Computed values

According to PET-OMat-S+D3(BJ) (machine-learned potential), Ba1 Nb2 O11 Ta2 in No. 166 has a lowest optical phonon at the zone centre (negative if imaginary) of -48.60 cm⁻¹.
According to DFT (r2SCAN), Mg5 Pb1 S3 Se3 in No. 8 (at 2 GPa) has a mean electron effective mass of 0.92 m_e.
According to DFT-PBE, Ti3P2S3 in P-62m (-1.5% biaxial strain in the (0001) plane, other dimensions held) has a density of states within about 0.2 eV of the Fermi level of 0.300 states/eV per atom, an energy relative to the unstrained cell of 8.024 meV/atom and a mean in-plane stress, positive in tension of -5.118 GPa.
According to MACE-MPA-0 (machine-learned potential), ordered In$_{0.5}$GaAl$_{0.5}$O$_3$ in No. 146 has an elastic constant C44 of 72.32 GPa, a Poisson's ratio (Hill average) of 0.307, a longitudinal speed of sound in a polycrystal of 7.013 km/s, a transverse speed of sound in a polycrystal of 3.704 km/s and an elastic Debye temperature of 564.8 K.
At the WC level, Pd5 Pt1 Si3 in No. 38 shows a density of states within about 0.2 eV of the Fermi level of 0.192 states/eV per atom.
According to DFT-PBEsol, Al1 In3 N3 Sb1 in No. 160 has a density of 6.216 g/cm³, a mean distance to the nearest neighbour of 2.106 Å, a lattice constant a of 7.242 Å, a lattice constant c of 9.443 Å and a mean distance from the N site to its 4 nearest neighbours of 2.187 Å.
According to DFT-PBEsol, Cd1 S2 Se1 Zn2 in No. 44 (remark: without LO-TO splitting) has a highest zone-center phonon frequency of 314 cm-1.
According to vdW-DF-C09, VPtSi in P-62m (remark: not the ground state) has a net magnetic moment of 0.36 μB/atom.
At the DFT-PBEsol level, ordered In$_4$Ge$_{0.5}$Si$_{0.5}$O$_8$ in No. 2 (at 2 GPa) (remark: doubtful) shows a hole mass (harmonic mean over directions) of 4.961 m_e.
At the DFT-PBEsol level, Co3 Cu2 Ni3 in No. 166 (at 5 GPa) shows a density of states within about 0.2 eV of the Fermi level of 1.321 states/eV per atom, a spin polarisation near the Fermi level of -75.28 % and a largest spin moment on one atom of 1.849 μB.
At the DFT-PBEsol level, Nb1 O2 in No. 88 shows a volume of 11.5 Å³/atom.
According to PET-OMat-S (machine-learned potential), ZrHfSi2 in P21/m has a bulk modulus of 144 GPa.